Calculated properties

[HSE06-D3(BJ)//r2SCAN+rVV10] clean Si(001)-2×1 with rebonded SB steps, reaction GeCl2(g) → GeCl2* (addition to dangling bonds; the Ge atom bridges the two sites) at the two atoms of the upper terrace's last dimer (bare Si and bare Si), 4.73 nm² cell (remark: r2SCAN+rVV10 missed its lab check on barriers; a lower path may exist; a structure isn't fully relaxed; other bonds change too; the steps were kept buckled, though a level form with spins is lower in some methods): forward barrier from the beginning of the reaction path = 0.82 eV
[HSE06-D3(BJ)//r2SCAN+rVV10] hydroxylated α-cristobalite SiO₂(101) with 4.9 single silanols per nm², etch step (*O)3Si(OH) + HCl(g) → (*O)3SiCl + H2O(g) (HCl replacing OH), cell area 1.63 nm² (remark: r2SCAN+rVV10 missed its lab check on barriers): activation energy from the adsorbed state = 0.99 eV, transition-state energy vs. reactants at infinite separation = 0.54 eV, activation energy of the reverse reaction, measured from the adsorbed products = 0.71 eV, overall energy barrier, desorption included (largest energy rise from any state to any later state) = 0.99 eV